crystal	symmetry	system	theory	remark	result
Al5GaSb3As3	Pm, No. 6	+0.5% [001] uniaxial strain	PET-MAD-S 1.6+D3(BJ) (machine-learned potential)	-	elastic strain energy 0.207 meV/atom; uniaxial normal stress (compression negative) 0.524 GPa
NaSb3O9	P6/mmm	-2% biaxial strain in the (0001) plane	PBE	doubtful	density of states within about 0.4 eV of the Fermi energy 0.511 states/eV per atom; elastic strain energy 13.92 meV/atom
W3SnC	Pm-3m	-	PBEsol	-	formation energy from the elements 0.35 eV/atom
K6CSe	P-6m2, No. 187	-	AM05	-	volume 34.8 Å³/atom